r²SCAN predicts that YGeTaO6 in P312 (-3% biaxial strain in the (0001) plane, other dimensions held) has a median photon energy of the optical transitions of 10.09 eV, a strain energy of 36.50 meV/atom and a ⟨σ∥⟩ (tension positive) of -16.45 GPa.

r2SCAN+rVV10 predicts that HfOI2 in R3m (at p = 1.5 GPa) has a median photon energy of the optical transitions of 5.329 eV.

HSE06+BSE predicts that Na2AlH5 in P4/mmm ((110) plane strained biaxially by +2.4%) has a median photon energy of the optical transitions of 5.386 eV.

r²SCAN gives Cu2ZnSiTe4 in P1 a median photon energy of the optical transitions of 3.619 eV and a total energy with respect to the I-42m-ordered phase of 4.860 meV/atom.

GGA-PBEsol predicts that Sr2Sc2O5 in P4/mmm has a median photon energy of the optical transitions of 7.539 eV.

HSE predicts that Zn2Cd2S2SeTe in C2 has a median photon energy of the optical transitions of 6.197 eV.

HSE06+BSE gives Pb2CaB6O12 in R-3 a median photon energy of the optical transitions of 8.110 eV.

r²SCAN predicts that chalcopyrite MgSiAs2 in I-42d (-4.5% biaxial strain in the (100) plane) has a median photon energy of the optical transitions of 4.633 eV, a strain energy of 32.08 meV/atom and a ⟨σ∥⟩ (tension positive) of -5.104 GPa.

r²SCAN gives PbBi2S4 in Cmcm a median photon energy of the optical transitions of 3.308 eV.

mBJ predicts that monoclinic SrBiO3 has a median photon energy of the optical transitions of 4.396 eV.

mTASK predicts that SbOBr in P4/nmm has a median photon energy of the optical transitions of 6.520 eV.

LAK gives Pb2SnTi3O9 in Cmmm a median photon energy of the optical transitions of 5.649 eV.

GW (G₀W₀@HSE06) gives Na3LaAs2 in P-3m1 (remark: doubtful: the result may have an error that comes from the set-up or the analysis) a median photon energy of the optical transitions of 4.114 eV.

GGA-PBEsol predicts that B4BiAsSb2 in Amm2 ((001) plane strained biaxially by -1.6%) has a median photon energy of the optical transitions of 4.626 eV, a strain energy of 6.468 meV/atom and a ⟨σ∥⟩ (tension positive) of -3.678 GPa.

r2SCAN+D4 gives Au2CdSiSe4 in Pmn21 a median photon energy of the optical transitions of 4.693 eV.

r²SCAN predicts that Cs5AuO2Te in P4/mmm (-1.5% uniaxial strain along [001]) has a median photon energy of the optical transitions of 6.080 eV, a strain energy of 1.123 meV/atom and a longitudinal stress in uniaxial tension (+) or compression (−) of -0.599 GPa.

HSE06+BSE gives NaLiTiTeO6 in R3 a median photon energy of the optical transitions of 8.337 eV.

GGA-PBEsol predicts that KBi2NbO6 in R3 has a median photon energy of the optical transitions of 5.519 eV.

rev-vdW-DF2 gives SnS2O6 in P-3m1 a median photon energy of the optical transitions of 8.010 eV.

r²SCAN gives Sn3GeO8 in Immm ((001) plane strained biaxially by -0.8%) a median photon energy of the optical transitions of 10.07 eV, a strain energy of 3.124 meV/atom and a ⟨σ∥⟩ (tension positive) of -5.011 GPa.

GGA-PBEsol gives Na5InF8 in R-3m (started as C2/m) a median photon energy of the optical transitions of 12.73 eV and a relative total energy (R-3m phase taken as zero) of 0.00 meV/atom.

r²SCAN predicts that CdMg3Se4 in Pmm2 has a median photon energy of the optical transitions of 6.380 eV.

TASK predicts that AgAlGeS4 in P1 has a median photon energy of the optical transitions of 7.066 eV.

GGA-PBEsol predicts that orthorhombic calcium zirconium trioxide in Pnma (uniaxial strain ∥ [010]: +1.6%) has a median photon energy of the optical transitions of 7.843 eV, a strain energy of 2.281 meV/atom and a longitudinal stress in uniaxial tension (+) or compression (−) of 3.791 GPa.

LDA gives KSrSb in P4/nmm a median photon energy of the optical transitions of 2.974 eV.

r²SCAN predicts that alpha-quartz silicon(IV) oxide in P3221 (shear strain of +3.6% between the [11-20] and [0001] directions) has a median photon energy of the optical transitions of 14.30 eV, a strain energy of 3.064 meV/atom and a τ of 2.107 GPa.

HSE06+BSE gives zinc-blende magnesium telluride a median photon energy of the optical transitions of 4.411 eV.

GGA-PBEsol gives SrHfSb2O8 in P-3 (same cell size and shape as SrHfP2O8) a median photon energy of the optical transitions of 7.655 eV.

LAK gives Ge5S2SeTe2 in I4mm a median photon energy of the optical transitions of 1.837 eV.

r²SCAN gives Ga4AlP5 in I-4m2 (at 3 GPa) a median photon energy of the optical transitions of 5.086 eV.

MS-B86bl gives Ba3ZnSe4 in R-3c (uniaxial strain ∥ [0001]: +1.6%) a median photon energy of the optical transitions of 5.794 eV.

r²SCAN predicts that AgCuIn2S4 in I-42m has a median photon energy of the optical transitions of 4.563 eV.